[r2SCAN] Pt2Si (I4/mmm), Mn substituting for Pt, 1 in 16: lattice parameter along the a axis = 4.009 Å, lattice parameter c = 5.669 Å, mean dopant-site bond length (CN = 10) = 2.638 Å, lattice volume change on a per-atom basis = -1.690 %